DFT results

r2SCAN gives AlInCu₂Ni₂Hf₂ (space group P-4m2, no. 115) a Hf 5d electron count per atom (filled states) of 3.3, an occupied Hf 5d band centre relative to EF of -2.68 eV, a Ni 3d electron count per atom (filled states) of 8.9, an occupied Ni 3d band centre relative to EF of -1.96 eV, a Cu 3d electron count per atom (filled states) of 9.7 and an occupied Cu 3d band centre relative to EF of -3.66 eV. r2SCAN gives Rh₅NiS₈ (space group F-43m, no. 216) a nickel electric field gradient (Vzz) of 0.00 ×10²¹ V/m². r²SCAN+rVV10 gives SrTeS₃ (space group P2₁2₁2₁, no. 19) an electron effective mass along a of 0.42 m_0, a c-axis electron effective mass of 2.1 m_0 and an electron effective mass along the b axis of 4.9 m_0. r2SCAN predicts that Zn₃BaF₉ (space group P6/mmm, no. 191) has a ΔHf of -2.69 eV per atom.